Computed values

compound; symmetry; case; functional; remark; result
ordered PbS0.5Se0.5(100) slab; P4/nmm; 4.3 Å film; PBEsol; -; "mean distance to the closest neighbouring atom 2.757 angstrom; slab thickness d between the centres of the outermost atoms 2.135 angstrom; min. internuclear distance 2.707 angstrom"
PtSn4; Ccce; (001) surface, 6.5 Å film; PBE; -; "mean distance to the closest neighbouring atom 2.673 angstrom; slab thickness d between the centres of the outermost atoms 5.017 angstrom; min. internuclear distance 2.658 angstrom"
Mg2Zn3S5; R3m; (11-20) surface, 3.9 Å film; PBEsol; -; "mean distance to the closest neighbouring atom 2.274 angstrom; slab thickness d between the centres of the outermost atoms 2.446 angstrom; min. internuclear distance 2.226 angstrom"
ordered Zr0.5Hf0.5O2(010) slab; Pmmn; 7.1 Å film; r2SCAN; -; "mean distance to the closest neighbouring atom 2.012 angstrom; slab thickness d between the centres of the outermost atoms 5.663 angstrom; min. internuclear distance 1.982 angstrom"
ilmenite TiCoO3(0001) slab; -; 9.2 Å film; PBEsol; -; "mean distance to the closest neighbouring atom 1.879 angstrom; slab thickness d between the centres of the outermost atoms 7.496 angstrom; min. internuclear distance 1.823 angstrom"
MgTi(110) slab; Pm-3m; 11.8 Å film; PBEsol; -; "mean distance to the closest neighbouring atom 2.837 angstrom; slab thickness d between the centres of the outermost atoms 10.31 angstrom; min. internuclear distance 2.739 angstrom"
ordered GeS0.5Se0.5; Pmc2_1; two-dimensional crystal, 1 layer; rev-vdW-DF2; -; "mean distance to the closest neighbouring atom 2.468 angstrom; height difference Δz between the highest and lowest atoms 2.504 angstrom; unit-cell parameter a 3.831 angstrom; lattice parameter b 4.284 angstrom"
Cs2GeCS(11-20) slab; P-6m2; 5.4 Å film; PBEsol; doubtful: the cells may differ in a second way, such as a distortion that only some of them made, so their differences needn't come from the stated change; "mean distance to the closest neighbouring atom 2.722 angstrom; slab thickness d between the centres of the outermost atoms 5.679 angstrom; min. internuclear distance 1.416 angstrom"